Computed values

Task: estimate the evGW0@r²SCAN result for a neutral Ni vacancy in LiZrNiIn (space group F-43m) (32-atom cell).
Answer: theoretical largest gap near EF 0.730 eV and theoretical E_gap (HOMO-LUMO) 0.730 eV

Q: What does DFT (PBEsol) give for Ru2CuAl3 (100) (space group P4/nmm) (10.6 Å thick film)?
A: The E_surf is 2.01 J/m2.

Q: What does r2SCAN meta-GGA give for Pt5Ni4 (space group C2/m)?
A: The a-axis length is 8.442 angstrom, the unit cell dimension b is 3.758 angstrom, the length of lattice vector c is 8.039 angstrom, the density is 16.61 g/cm^3, the mean nearest-neighbor separation is 2.623 angstrom and the conventional unit-cell parameter β is 108.4 °.

Q: What does HSE06 hybrid DFT give for Ti4TaN4 (space group I4/m)?
A: The density of states N(E) averaged over approximately EF ± 0.4 eV is 0.290 states/eV per atom.

Task: estimate the DFT (PBEsol) result for Ba2Sr2S3O (space group I4/mmm).
Answer: bulk elastic modulus 53 GPa

Q: What does r2SCAN meta-GGA give for a substitutional Ca dopant in α-Co (space group P63/mmc) (on 1 of 36 sublattice sites)?
A: The density of states N(E) averaged over approximately EF ± 0.4 eV is 0.857 states/eV per atom, the spin polarisation in the vicinity of the Fermi level is -67.53 %, the cell spin magnetic moment is 60.8 μ_B and the largest local magnetic moment (spin contribution) is 1.914 μ_B.

Q: What does optB88-vdW give for BaAuZn2Ga (space group I4mm)?
A: The density of states N(E) averaged over approximately EF ± 0.4 eV is 0.492 states/eV per atom.

Q: What does PET-MAD-S 1.6+D3(BJ) (machine-learned potential) give for an isolated sheet of ZrSe2Br2 (space group P-1) (1 ML)?
A: The formation enthalpy is -1.35 eV per atom.

Task: estimate the DFT-LDA result for Nb2W3Mo6 (110) (space group C2/m) (8.8 Å thick film) (remark: doubtful: it includes the strain energy of another functional's geometry).
Answer: E_surf 3.39 J/m2

Q: What does rMS-RPBEl give for a Pb-on-Ti substitution (next to 4 Nb and 8 Si) in Ti2NbVSi4 (space group Pmmm) (25% Pb doping)?
A: The density of states N(E) averaged over approximately EF ± 0.4 eV is 0.533 states/eV per atom.

Q: What does r²SCAN+D3(BJ)-ATM give for a Cu-on-Mg substitution in MgIn8 (space group I4/mmm) (on 1 of 4 sublattice sites)?
A: The density of states N(E) averaged over approximately EF ± 0.4 eV is 0.423 states/eV per atom.

Q: What does DFT-LDA give for a N-on-O substitution (site 1 of 9) in GaAlO3 (space group Cm) (on 1 of 27 sublattice sites) (remark: doubtful: it includes the strain energy of another functional's geometry)?
A: The ΔE_sub is 4.53 eV.